Formula, System, Functional, Remark, Quadrupole coupling eQVzz/h of ¹¹⁵In [MHz]
bixbyite In₂O₃, "Ag_In center, charge -1, spin 1/2, on the In site with 6 O at a mean 2.19 Å, about C2 symmetry, nucleus: In with 6 O at 2.14 to 2.24 Å, 3.77 Å from the atom with the most spin, mean of 2 alike", DD-PBE0 on HSE06 geometries, "the sign means little, as η is near 1", 84.4